bare Mo(110), Mo atom (in C10H24MoN3; bonded to 3 N, and to 2 Mo of the surface) of reacted Mo(NtBu)2(NMe2)2 (split into C10H24MoN3 (on Mo) and C2H6N (on Mo)), coverage 0.65 per nm² by PBEsol ΔSCF on r2SCAN+rVV10 geometries (remark: its lab check passed, but had no case like this; other products may be lower; less sure for a transition metal in a compound) -> Mo 3d5/2 core-level binding energy (CLBE, Fermi-level reference, aligned to one measured peak) 228.24 eV, binding energy offset of the molybdenum 3d5/2 photoemission peak from the substrate's own peak 0.35 eV